Relaxed structures from a DFT study of Sn on Zn's site at the threading screw (c-type) dislocation in ZnO (P63mc)

They can include metastable forms and reference structures, such as a clean host or a free molecule. Learned potentials proposed many of the starting structures, and made any amorphous part.

The defect in the dipole's cell (O336SnZn335), relaxed in r2SCAN:
672
Lattice="17.7143 -19.567 2.6031 20.9673 19.567 -2.603 0 0 10.4225" pbc="T T T"
O 27.645 12.138 -1.485
O 18.042 12.104 -1.383
O 21.225 12.134 -1.254
O 24.438 12.145 -1.291
O 16.437 14.863 -1.347
Zn 14.754 10.229 -1.063
O 19.602 14.964 -1.132
O 22.826 14.961 -1.085
Zn 16.395 7.473 -0.857
Zn 27.695 10.259 -0.909
Zn 26.067 7.466 -0.779
Zn 18.001 10.233 -0.785
Zn 16.368 12.973 -0.832
O 21.203 17.766 -0.803
Zn 19.609 7.438 -0.671
Zn 21.221 10.252 -0.672
Zn 24.453 10.263 -0.714
Zn 26.082 13.053 -0.698
Zn 17.99 4.649 -0.588
Zn 22.843 7.453 -0.646
Zn 19.596 13.056 -0.63
Zn 22.834 13.054 -0.584
Zn 21.227 4.655 -0.491
Zn 24.465 4.654 -0.547
Zn 17.945 15.839 -0.507
Zn 21.204 15.838 -0.377
Zn 19.62 1.876 -0.25
Zn 22.85 1.871 -0.246
O 35.606 1.867 -0.208
O 5.125 4.647 -0.099
Zn 1.866 0.898 0.12
Zn 5.108 0.89 0.11
O 8.302 4.767 0.092
Zn 14.594 -0.886 0.179
Zn 27.573 -0.931 0.19
Zn 8.309 0.845 0.199
Zn 37.296 0.891 0.176
O 9.767 2.122 0.179
O 34.053 4.657 0.277
Zn 34.042 0.814 0.398
O 32.256 1.796 0.357
O 9.994 7.451 0.419
Zn 16.348 -3.66 0.515
Zn 26.043 -3.704 0.52
Zn 6.726 3.661 0.511
O 11.452 -4.634 0.621
O 11.648 4.639 0.605
O 11.6 10.255 0.562
O 30.956 -4.669 0.7
Zn 30.779 -1.551 0.727
O 30.842 4.686 0.732
Zn 11.539 1.541 0.756
O 13.216 7.46 0.785
Zn 27.601 -6.605 0.936
Zn 13.129 -3.578 0.859
Zn 9.828 3.918 0.932
Zn 8.283 6.573 0.86
O 29.245 7.472 0.924
O 14.809 10.276 0.918
Zn 29.133 -3.955 0.99
Zn 32.521 3.672 1.03
O 8.275 -4.603 1.095
O 13.445 1.99 1.079
O 14.836 4.692 1.133
O 16.427 7.468 1.121
O 27.627 10.26 1.069
O 16.388 13.118 1.141
Zn 11.567 -6.484 1.249
O 32.745 -2.014 1.202
O 9.954 -1.708 1.206
O 29.236 1.853 1.222
O 27.599 4.674 1.173
Zn 11.541 6.519 1.218
O 26.01 7.469 1.196
O 18.015 10.286 1.191
Zn 30.862 -6.545 1.321
O 19.611 7.441 1.307
O 22.819 7.452 1.334
O 21.212 10.278 1.306
O 24.414 10.29 1.264
O 19.603 13.112 1.348
O 26.028 13.101 1.284
Zn 9.953 -9.304 1.391
O 5.09 -4.606 1.413
O 17.995 4.609 1.392
O 24.43 4.627 1.436
Zn 30.929 6.552 1.369
Zn 13.14 9.332 1.384
O 22.81 13.099 1.394
Zn 9.969 -3.683 1.513
Zn 29.301 3.802 1.532
O 21.212 4.619 1.49
Zn 29.302 9.344 1.546
O 17.966 15.93 1.47
Zn 8.346 -6.499 1.62
O 6.703 -1.806 1.588
O 26.035 1.82 1.61
Zn 14.726 12.138 1.558
O 21.19 15.901 1.6
Zn 30.946 0.964 1.709
O 16.357 1.766 1.655
O 19.592 1.803 1.732
O 22.829 1.807 1.736
Zn 13.15 3.823 1.655
Zn 14.757 6.582 1.653
Zn 27.678 6.572 1.71
Zn 16.364 9.347 1.706
Zn 32.451 -3.834 1.753
O 3.483 -1.805 1.757
O 35.661 -1.77 1.783
Zn 26.049 9.341 1.804
Zn 17.96 12.147 1.846
Zn 27.658 12.1 1.755
Zn 16.278 14.972 1.831
Zn 17.972 6.517 1.899
Zn 24.446 6.532 1.948
Zn 19.589 9.325 1.893
Zn 22.823 9.333 1.928
Zn 24.437 12.14 1.941
Zn 6.75 -3.736 2.012
Zn 16.338 3.719 1.988
Zn 26.076 3.746 2.036
Zn 21.21 6.525 2.003
Zn 21.194 12.133 1.976
O 17.926 -0.996 2.072
O 21.195 -0.986 2.055
O 24.445 -0.996 2.081
Zn 27.665 0.913 2.109
O 1.875 0.978 2.103
O 5.133 0.982 2.098
Zn 19.544 14.937 2.102
Zn 22.808 14.922 2.144
Zn 3.493 -3.731 2.186
O 14.562 -1.051 2.213
O 27.628 -1.003 2.185
O 8.358 1.013 2.201
O 37.306 0.987 2.158
Zn 19.584 3.73 2.167
Zn 22.829 3.73 2.176
Zn 8.257 -0.924 2.282
Zn 11.058 -0.637 2.264
Zn 14.638 0.956 2.28
O 19.578 -3.758 2.352
O 22.83 -3.765 2.365
O 30.711 -0.81 2.442
Zn 17.964 0.943 2.443
Zn 24.448 0.94 2.435
O 34.02 0.996 2.385
Zn 21.158 17.699 2.414
O 19.585 -14.919 2.458
O 21.207 -6.537 2.545
O 16.326 -3.753 2.493
O 26.079 -3.768 2.512
Zn 1.868 -0.953 2.514
Zn 5.114 -0.958 2.454
Zn 33.894 -1.038 2.463
Zn 37.287 -0.956 2.534
Zn 21.207 0.942 2.467
O 6.755 3.752 2.5
O 16.321 -14.92 2.57
O 17.967 -12.134 2.646
O 21.211 -12.127 2.608
O 19.591 -9.331 2.64
O 17.97 -6.53 2.605
O 24.458 -6.549 2.641
O 24.428 -12.086 2.724
O 22.823 -9.318 2.669
O 11.55 1.122 2.703
O 14.73 -12.109 2.841
O 16.36 -9.335 2.762
O 14.731 -6.565 2.817
O 13.079 -3.792 2.847
Zn 16.293 -1.806 2.843
Zn 19.565 -1.835 2.783
Zn 22.81 -1.842 2.794
Zn 3.503 1.824 2.824
O 8.353 6.562 2.836
O 26.078 -9.337 2.858
O 27.689 -6.546 2.913
O 29.289 -3.767 2.936
Zn 26.028 -1.84 2.913
Zn 6.72 1.822 2.924
O 9.954 3.845 2.884
Zn 17.977 -15.888 3.043
Zn 21.208 -15.892 3.01
O 13.114 -9.305 3.028
Zn 21.198 -4.633 3.047
Zn 35.727 1.796 2.994
O 32.517 3.868 3.002
O 9.996 9.312 3.014
Zn 17.976 -4.623 3.113
Zn 24.425 -4.642 3.123
Zn 29.23 -1.796 3.14
Zn 5.108 4.63 3.122
Zn 14.758 -15.909 3.243
Zn 19.6 -13.088 3.197
Zn 22.814 -13.089 3.238
O 11.493 -12.094 3.151
Zn 19.598 -7.448 3.223
Zn 22.809 -7.438 3.247
O 11.494 -6.496 3.229
Zn 9.822 1.916 3.229
O 11.605 6.489 3.2
Zn 16.378 -13.086 3.312
Zn 17.998 -10.276 3.309
Zn 21.206 -10.269 3.266
O 30.924 -6.484 3.305
Zn 14.778 -4.665 3.315
Zn 24.407 -10.236 3.385
O 9.889 -9.296 3.369
Zn 16.398 -7.455 3.351
Zn 26.021 -7.456 3.433
Zn 27.604 -4.646 3.426
Zn 13.193 -1.929 3.407
Zn 8.258 4.678 3.398
O 30.863 6.556 3.351
O 13.211 9.284 3.363
Zn 14.779 -10.247 3.5
O 9.761 -3.832 3.482
Zn 32.752 2 3.523
Zn 34.224 4.722 3.466
O 29.247 9.342 3.526
O 14.826 12.096 3.532
Zn 13.164 -13.053 3.571
Zn 27.646 -10.246 3.64
O 8.247 -6.538 3.6
O 13.149 3.582 3.623
O 29.159 3.919 3.589
O 14.795 6.452 3.626
Zn 9.931 7.443 3.637
Zn 13.172 -7.434 3.653
Zn 29.249 -7.435 3.747
O 32.451 -3.538 3.729
O 30.88 1.47 3.653
O 27.609 6.594 3.691
O 16.416 9.278 3.681
O 27.626 12.128 3.734
Zn 11.564 -10.235 3.809
Zn 11.544 -4.608 3.819
O 26.016 9.351 3.782
Zn 11.546 10.254 3.796
O 18.027 12.11 3.82
O 16.439 14.94 3.804
Zn 30.798 -4.622 3.917
Zn 11.481 4.636 3.859
Zn 31.011 4.706 3.949
O 18.008 6.458 3.877
O 24.428 6.483 3.93
O 19.623 9.288 3.87
O 22.826 9.309 3.908
O 24.43 12.16 3.92
Zn 9.951 -7.436 4.018
O 6.668 -3.644 4.001
O 11.341 -1.379 3.972
O 16.381 3.64 3.966
O 26.048 3.653 4.034
O 21.222 6.476 3.98
Zn 13.127 7.433 4.033
O 21.221 12.131 3.956
O 19.601 3.669 4.144
Zn 29.31 7.484 4.146
O 19.605 14.954 4.085
O 22.829 14.966 4.125
O 3.448 -3.669 4.166
O 27.6 0.786 4.248
O 22.823 3.665 4.156
Zn 14.754 10.233 4.15
O 8.166 -0.793 4.262
O 14.626 0.837 4.279
Zn 12.79 1.724 4.338
Sn 29.145 2.033 4.272
Zn 14.697 4.605 4.327
Zn 16.355 7.426 4.349
Zn 27.681 10.253 4.312
Zn 16.365 13.043 4.332
Zn 8.266 -4.753 4.379
Zn 9.549 -2.137 4.354
O 5.041 -0.879 4.434
O 17.949 0.885 4.42
O 21.202 0.883 4.446
O 24.429 0.858 4.422
Zn 26.026 7.512 4.439
Zn 17.979 10.234 4.413
O 21.207 17.767 4.397
O 1.82 -0.891 4.493
O 33.856 -0.865 4.455
O 37.236 -0.885 4.513
Zn 27.566 4.827 4.45
Zn 19.587 7.435 4.534
Zn 21.207 10.249 4.538
Zn 24.432 10.282 4.5
Zn 26.074 13.068 4.515
Zn 5.089 -4.644 4.639
Zn 32.028 -1.794 4.648
Zn 17.947 4.633 4.625
Zn 22.824 7.454 4.565
Zn 19.588 13.044 4.579
Zn 22.824 13.06 4.627
Zn 21.205 4.65 4.718
Zn 24.436 4.656 4.659
Zn 17.955 15.827 4.71
O 16.359 -1.874 4.831
O 19.61 -1.878 4.764
O 22.884 -1.887 4.777
O 3.508 1.869 4.806
Zn 16.255 1.851 4.787
Zn 21.207 15.84 4.826
Zn 6.663 -1.868 4.911
O 26.215 -1.886 4.906
Zn 35.544 -1.85 4.901
O 6.809 1.857 4.909
Zn 26.013 1.865 4.886
O 17.977 -15.815 5.022
O 21.222 -15.82 4.99
O 21.231 -4.654 5.028
Zn 3.447 -1.876 4.994
Zn 19.567 1.868 4.953
Zn 22.817 1.863 4.965
O 35.651 1.861 4.985
O 24.504 -4.66 5.108
O 17.974 -4.646 5.092
O 29.719 -1.868 5.12
O 5.151 4.636 5.104
O 14.741 -15.824 5.222
O 19.604 -13.038 5.176
O 22.841 -13.032 5.218
O 21.223 -10.24 5.245
O 19.603 -7.444 5.202
O 22.851 -7.438 5.226
O 10.139 1.873 5.16
O 16.359 -13.033 5.292
O 17.992 -10.255 5.287
O 16.387 -7.473 5.328
O 14.794 -4.76 5.295
Zn 17.992 -0.893 5.294
Zn 21.242 -0.911 5.282
Zn 24.517 -0.923 5.304
Zn 1.879 0.897 5.334
Zn 5.141 0.89 5.327
O 24.461 -10.225 5.361
O 26.108 -7.447 5.409
O 27.796 -4.64 5.401
O 13.326 -2.114 5.38
Zn 27.931 -1.067 5.409
Zn 14.79 -0.844 5.397
Zn 8.485 0.883 5.405
Zn 37.316 0.881 5.403
O 8.408 4.642 5.367
O 34.163 4.788 5.448
Zn 17.979 -17.739 5.46
O 13.139 -12.966 5.546
O 14.744 -10.211 5.478
O 32.649 2.143 5.502
O 13.105 -7.435 5.635
Zn 19.612 -3.679 5.586
Zn 22.852 -3.694 5.593
Zn 34.097 0.806 5.568
O 10.006 7.432 5.616
Zn 19.609 -14.94 5.691
O 29.351 -7.463 5.725
Zn 16.375 -3.658 5.706
Zn 26.094 -3.702 5.749
Zn 6.744 3.657 5.741
Zn 16.401 -14.936 5.805
Zn 21.214 -12.118 5.841
O 11.504 -10.223 5.789
Zn 18.006 -6.474 5.832
Zn 21.22 -6.482 5.779
O 11.445 -4.626 5.817
O 11.635 4.633 5.831
O 11.601 10.228 5.775
Zn 18.009 -12.131 5.881
Zn 19.611 -9.299 5.873
Zn 22.818 -9.289 5.906
Zn 24.45 -6.488 5.877
O 31.027 -4.671 5.899
O 30.854 4.659 5.944
Zn 24.407 -12.096 5.97
Zn 16.419 -9.317 5.999
O 9.879 -7.437 6
Zn 11.552 -1.532 5.962
O 13.205 7.428 6.008
Zn 14.817 -12.082 6.066
Zn 26.049 -9.303 6.086
Zn 14.821 -6.561 6.069
Zn 27.683 -6.487 6.121
Zn 13.269 -3.908 6.135
Zn 29.368 -3.608 6.088
Zn 9.959 3.579 6.075
Zn 8.334 6.486 6.054
O 29.242 7.483 6.129
O 14.813 10.232 6.127
Zn 13.18 -9.299 6.26
O 9.642 -1.98 6.296
O 29.162 2.009 6.28
Zn 32.68 3.941 6.33
O 14.816 4.604 6.299
O 16.414 7.427 6.325
O 27.645 10.298 6.291
O 16.459 12.991 6.311
Zn 11.589 -12.087 6.39
Zn 11.557 -6.503 6.432
O 8.254 -4.677 6.353
O 13.14 1.71 6.408
Zn 31.085 1.684 6.401
O 27.601 4.71 6.414
O 26.013 7.489 6.416
O 18.033 10.224 6.39
Zn 11.525 6.486 6.455
O 19.622 7.421 6.513
O 22.829 7.445 6.545
O 21.227 10.266 6.517
O 24.425 10.297 6.477
O 26.05 13.116 6.494
Zn 9.958 -9.304 6.6
Zn 30.866 -6.509 6.564
O 5.087 -4.591 6.619
O 32.483 -1.731 6.643
O 17.999 4.607 6.608
O 24.447 4.614 6.638
Zn 30.926 6.565 6.561
Zn 13.142 9.303 6.593
O 19.629 13.086 6.56
O 22.831 13.098 6.605
Zn 13.121 3.687 6.717
O 21.227 4.611 6.698
Zn 14.758 12.097 6.745
O 18.025 15.913 6.7
O 16.389 1.806 6.784
Zn 14.745 6.501 6.825
Zn 29.311 9.358 6.759
O 21.236 15.898 6.805
Zn 8.335 -6.565 6.869
Zn 9.943 -3.811 6.87
Zn 32.469 -3.73 6.876
O 6.728 -1.758 6.884
O 35.702 -1.8 6.898
O 19.61 1.804 6.935
O 22.858 1.8 6.947
O 26.12 1.768 6.863
Zn 29.292 3.924 6.946
Zn 16.368 9.306 6.907
O 3.485 -1.795 6.976
Zn 27.677 6.616 6.96
Zn 26.067 9.368 7.022
Zn 17.976 6.515 7.107
Zn 19.614 9.298 7.105
Zn 22.841 9.326 7.14
Zn 18.019 12.065 7.062
Zn 16.46 14.765 7.105
Zn 6.749 -3.711 7.213
Zn 16.34 3.736 7.21
Zn 21.223 6.515 7.213
Zn 24.456 6.523 7.158
Zn 21.226 12.119 7.189
Zn 24.464 12.149 7.153
O 17.971 -0.987 7.281
O 21.24 -0.986 7.264
O 24.519 -1.006 7.285
O 1.872 0.984 7.316
O 5.153 0.997 7.311
Zn 26.085 3.723 7.251
Zn 19.615 14.908 7.31
O 17.95 -17.695 7.443
Zn 3.494 -3.723 7.403
O 27.894 -1.11 7.413
O 14.745 -1.013 7.398
O 37.275 0.985 7.388
O 8.519 1.051 7.439
Zn 19.595 3.729 7.371
Zn 22.843 3.725 7.391
Zn 22.851 14.92 7.357
Zn 8.452 -0.955 7.506
Zn 12.027 0.649 7.467
Zn 14.833 0.926 7.481
Zn 27.713 0.854 7.527
O 19.606 -3.753 7.566
O 22.859 -3.769 7.572
Zn 34.161 -0.935 7.646
Zn 31.335 -0.625 7.626
Zn 17.98 0.955 7.638
O 33.987 1.019 7.586
Zn 21.249 17.687 7.639
O 19.601 -14.922 7.67
O 16.35 -3.751 7.696
O 26.113 -3.799 7.724
Zn 37.305 -0.962 7.739
Zn 1.867 -0.949 7.725
Zn 5.119 -0.943 7.679
Zn 21.225 0.943 7.675
Zn 24.471 0.93 7.656
O 6.763 3.75 7.719
O 16.348 -14.913 7.785
O 21.227 -12.135 7.82
O 17.985 -6.529 7.813
O 21.221 -6.54 7.757
O 17.983 -12.13 7.859
O 24.465 -12.137 7.945
O 19.603 -9.332 7.852
O 22.838 -9.336 7.882
O 24.464 -6.554 7.853
O 11.55 -1.116 7.904
O 14.774 -12.058 8.043
O 16.38 -9.317 7.975
O 14.754 -6.553 8.046
Zn 19.608 -1.828 7.997
Zn 22.86 -1.844 7.996
Zn 3.511 1.828 8.03
O 8.361 6.562 8.029
O 26.08 -9.361 8.061
O 27.699 -6.605 8.093
O 29.362 -3.874 8.068
O 13.146 -3.841 8.087
Zn 26.117 -1.862 8.063
Zn 16.384 -1.82 8.117
Zn 6.789 1.805 8.074
O 10.01 3.792 8.062
Zn 21.225 -15.893 8.22
O 13.12 -9.294 8.239
O 30.836 1.122 8.23
Zn 35.686 1.812 8.224
O 9.983 9.299 8.226
Zn 17.993 -15.891 8.258
Zn 18.003 -4.623 8.314
Zn 21.225 -4.634 8.259
Zn 24.447 -4.647 8.35
O 32.487 3.758 8.29
Zn 5.113 4.616 8.344
Zn 14.777 -15.908 8.434
Zn 19.611 -13.091 8.411
O 11.505 -12.08 8.374
Zn 19.611 -7.448 8.435
O 11.495 -6.479 8.415
Zn 13.277 -1.91 8.425
O 11.6 6.496 8.436
Zn 16.391 -13.08 8.523
Zn 22.827 -13.101 8.453
Zn 18.01 -10.275 8.525
Zn 21.215 -10.275 8.479
Zn 22.821 -7.451 8.458
O 30.931 -6.535 8.543
Zn 8.313 4.665 8.535
O 30.852 6.507 8.54
Zn 24.422 -10.275 8.588
O 9.892 -9.271 8.582
Zn 26.027 -7.478 8.629
Zn 16.422 -7.447 8.58
Zn 14.845 -4.666 8.602
Zn 27.655 -4.707 8.578
Zn 29.221 -2.029 8.631
Zn 9.891 1.931 8.625
O 13.209 9.293 8.573
Zn 14.798 -10.21 8.72
O 13.324 3.832 8.687
Zn 34.2 4.67 8.731
O 29.252 9.317 8.737
O 14.829 12.09 8.729
Zn 13.22 -12.961 8.804
Zn 27.644 -10.271 8.847
O 8.302 -6.444 8.844
O 32.673 -3.891 8.827
O 9.949 -3.574 8.839
Zn 32.595 1.86 8.796
O 14.844 6.538 8.805
Zn 13.174 -7.42 8.854
O 29.251 3.653 8.888
O 27.647 6.503 8.929
Zn 9.923 7.433 8.858
O 16.432 9.311 8.887
Zn 11.565 -10.213 9.025
Zn 29.249 -7.463 8.965
Zn 11.544 4.612 9.03
O 26.038 9.322 8.998
Zn 11.535 10.23 9.006
Zn 30.879 -4.65 9.128
Zn 11.619 -4.622 9.071
O 18.025 6.471 9.089
O 24.44 6.479 9.136
O 19.637 9.288 9.084
O 22.835 9.308 9.118
O 6.713 -3.637 9.191
O 31.077 -1.517 9.241
O 11.74 1.374 9.183
O 16.414 3.644 9.199
O 26.045 3.653 9.224
Zn 30.955 4.658 9.183
O 21.236 6.479 9.192
Zn 13.141 7.439 9.225
Zn 9.971 -7.415 9.251
O 3.489 -3.668 9.381
O 19.627 3.671 9.35
O 22.84 3.672 9.369
Zn 29.32 7.459 9.369
Zn 8.401 -4.594 9.545
O 8.475 -0.836 9.505
O 14.91 0.791 9.462
O 27.707 0.795 9.516
Zn 6.738 -7.411 9.565
Zn 10.322 -1.716 9.558
O 34.242 -0.803 9.619
O 18.03 0.874 9.617
O 24.457 0.87 9.632
Zn 29.427 1.796 9.611
Zn 13.531 2.138 9.558
Zn 27.686 4.663 9.615
Zn 14.819 4.754 9.581
Zn 32.896 -2.199 9.704
O 1.891 -0.891 9.703
O 5.145 -0.887 9.656
O 37.355 -0.882 9.717
O 21.234 0.884 9.654
Zn 5.145 -4.626 9.852
O 19.558 -1.881 9.978
O 22.806 -1.896 9.975
O 26.007 -1.93 10.036
Zn 6.844 -1.847 10.013
O 3.489 1.874 10.011
Zn 26.105 1.861 10.039
O 16.268 -1.863 10.101
O 6.737 1.874 10.063
Zn 16.415 1.868 10.104
O 17.967 -15.816 10.237
O 21.22 -15.816 10.199
O 21.195 -4.66 10.238
Zn 3.529 -1.871 10.198
Zn 35.76 -1.893 10.237
O 24.444 -4.681 10.327
O 17.934 -4.645 10.296
O 14.717 -15.822 10.42
O 19.591 -13.037 10.389
O 22.83 -13.047 10.43
O 22.82 -7.452 10.435
O 19.575 -7.445 10.414
O 12.936 -1.878 10.355
O 16.345 -13.034 10.503
O 17.967 -10.245 10.503
O 21.204 -10.247 10.457
Zn 17.936 -0.894 10.511
Zn 21.188 -0.907 10.494
Zn 24.409 -0.908 10.516
O 24.434 -10.254 10.564
O 26.042 -7.516 10.608
O 16.338 -7.439 10.555
O 27.62 -4.818 10.555
O 14.678 -4.645 10.571
O 28.995 -2.216 10.558
Zn 17.966 -17.741 10.67
O 14.727 -10.224 10.697
O 13.121 -13.017 10.78
O 13.085 -7.436 10.833
Zn 19.58 -3.683 10.795
Zn 22.813 -3.694 10.806
Zn 19.603 -14.941 10.901
O 29.319 -7.482 10.95
Zn 16.382 -14.939 11.009
O 11.496 -10.239 11.002
Zn 21.199 -6.487 10.989
Zn 17.994 -12.125 11.09
Zn 21.207 -12.126 11.052
Zn 19.596 -9.3 11.084
Zn 22.805 -9.302 11.113
Zn 17.983 -6.471 11.051
Zn 24.421 -6.505 11.081
Zn 24.405 -12.125 11.169
Zn 16.391 -9.295 11.211
O 9.887 -7.433 11.227
Zn 14.798 -12.097 11.288
Zn 26.017 -9.355 11.301
Zn 14.76 -6.484 11.265
Zn 13.167 -9.293 11.472
Zn 11.565 -12.108 11.596
O 17.94 -17.69 12.65
